| Compound | Space group | Case | Functional | Remark | Result |
|---|---|---|---|---|---|
| monoclinic HgSnS2 | Pm | - | DFT-LDA | - | frequency of the lowest Γ-point optical mode (negative values denote imaginary frequencies) 47.78 cm-1 |
| trigonal NbHf5CN5 | P3m1 | P = 16 GPa | DFT (PBE) | - | density of states within about 0.4 eV of the Fermi energy 0.285 states/eV per atom |
| fluorite-type CoSi2 | - | -2.25% isotropic strain within the (110) plane | GFN1-xTB (tight binding) | - | frequency of the lowest Γ-point optical mode (negative values denote imaginary frequencies) 304.3 cm-1 |
| monoclinic Ge2SiN4 | Cc | - | SCAN | - | calculated energy band gap 3.08 eV |
| trigonal SnPbC2 | P3m1 | - | DFT (r2SCAN) | doubtful | G_VRH 72.99 GPa; VRH-averaged elastic modulus E 180.8 GPa; elastic tensor component C11 219.3 GPa; elastic tensor component C12 80.81 GPa; elastic tensor component C13 45.96 GPa; elastic tensor component C33 253.6 GPa |
| trigonal SnSi2Ge3 | P3m1 | - | PET-OMAD-S (machine-learned potential) | - | atomic volume 23.5 A^3/atom |
| orthorhombic ordered Ga0.75Al0.25Sb | Pmm2 | uniaxial strain ∥ [010]: -0.75% | DFT (PBEsol) | - | atomic volume 28.6 A^3/atom |
| monoclinic AlCr2As | P2_1 | - | PET-OMat-S (machine-learned potential) | - | atomic volume 13.9 A^3/atom |